Calculated properties

* pristine (101) facet of anatase TiO₂, surface Ti atom (bonded to 5 O, and to O of the adsorbate; 0.7 Å below the adsorbate-free surface's top heavy atom) beside intact adsorbed acetone, coverage 0.86 per nm²: HSE06 ΔSCF on r2SCAN+rVV10 geometries (remark: its calibration, in a metal, may not carry over; less sure for a transition metal in a compound) Ti 2p3/2 BE (vs. E_vac of the adsorbate-free surface, one-point calibration to experiment) 463.75 eV